PET-OMAD-S (machine-learned potential) run on ordered W0.5Mo0.5Pt (I4/mmm) finished: G_VRH = 154.4 GPa, polycrystalline Young's modulus (Hill) = 394.3 GPa, elastic stiffness constant C11 = 433.6 GPa, elastic stiffness constant C12 = 270.1 GPa, elastic stiffness constant C13 = 191.6 GPa, elastic stiffness constant C33 = 474.6 GPa
PET-MAD-S 1.6 (machine-learned potential) run on As1 Sc1 Y1 (P4/nmm) finished: G_VRH = 57.39 GPa, polycrystalline Young's modulus (Hill) = 137.8 GPa, elastic stiffness constant C11 = 137.2 GPa, elastic stiffness constant C12 = 60.87 GPa, elastic stiffness constant C13 = 33.60 GPa, elastic stiffness constant C33 = 160.7 GPa
MACE-MPA-0 (machine-learned potential) run on Fe1 Rh1 Zr2 (P4/mmm) finished: G_VRH = 42.86 GPa, polycrystalline Young's modulus (Hill) = 116.7 GPa, elastic stiffness constant C11 = 216.7 GPa, elastic stiffness constant C12 = 103.2 GPa, elastic stiffness constant C13 = 105.7 GPa, elastic stiffness constant C33 = 202.7 GPa
PBEsol run on Ag1 Li5 O8 Sb2 (P-4) finished: G_VRH = 15.23 GPa, polycrystalline Young's modulus (Hill) = 42.15 GPa, maximum zone-centre vibrational frequency of the computational cell = 701.4 cm⁻¹, Poisson's ratio from the Hill-averaged bulk and shear moduli = 0.384, longitudinal sound speed in the polycrystalline material = 4.218 km/s, isotropic aggregate VS = 1.832 km/s
MACE-MPA-0 (machine-learned potential) run on Ge2 Ir1 Sr1 (R-3m) finished: G_VRH = 19.80 GPa, polycrystalline Young's modulus (Hill) = 54.92 GPa, elastic stiffness constant C11 = 146.9 GPa, elastic stiffness constant C12 = 85.82 GPa, elastic stiffness constant C13 = 43.68 GPa, elastic stiffness constant C33 = 109.5 GPa
MACE-MPA-0 (machine-learned potential) run on Cu1 Ir1 Mg2 N2 (Pmmm) finished: G_VRH = 43.25 GPa, polycrystalline Young's modulus (Hill) = 116.7 GPa, Poisson's ratio from the Hill-averaged bulk and shear moduli = 0.349, longitudinal sound speed in the polycrystalline material = 5.149 km/s, isotropic aggregate VS = 2.481 km/s, Debye temperature (elastic) = 352.3 K
MACE-MPA-0 (machine-learned potential) run on Mg1 Ni3 S4 (P-43m) finished: G_VRH = 15.08 GPa, polycrystalline Young's modulus (Hill) = 40.22 GPa, elastic stiffness constant C11 = 75.92 GPa, elastic stiffness constant C12 = 22.33 GPa, elastic stiffness constant C44 = 10.06 GPa, Poisson's ratio from the Hill-averaged bulk and shear moduli = 0.333
PET-OMat-S (machine-learned potential) run on InGa4P5 (R3m) finished: G_VRH = 43.56 GPa, polycrystalline Young's modulus (Hill) = 108.6 GPa, elastic stiffness constant C11 = 134.4 GPa, elastic stiffness constant C12 = 41.96 GPa, elastic stiffness constant C13 = 34.50 GPa, elastic stiffness constant C33 = 151.7 GPa